First-principles data

Crystal  System  Theory  Remark  Result
Gd-doped wurtzite GaN with Gd on 33.3% of cation sites  (0001) film, +1% biaxial strain, one Ga$_{32}$Gd$_{16}$N$_{48}$ SQS  r2SCAN  the same calculation in r2SCAN+rVV10 missed its lab check  optical permittivity perpendicular to c 6.28; optical permittivity along c 6.27
monoclinic ZrO$_{2}$(010) slab contacted on both sides by TiN(001), with a surplus of 5.5 O atoms nm⁻²  O atom (bonded to 1 H at 1.02 Å, 1 Ti at 2.02 Å and 1 Zr at 2.06 Å; bonded to the added H; 2.0 Å into the monoclinic ZrO2(010) from the electrode's outer plane) at H on O's site (2.0 Å into the monoclinic ZrO2(010) from the electrode's outer plane) in a stack  r2SCAN ΔSCF  atoms' shifts narrowly missed their lab check; one small model of the interface; includes a wider rearrangement of the stack; atoms move off their sites  core-level O 1s binding-energy shift (relative to the same atom without the defect) 1.26 eV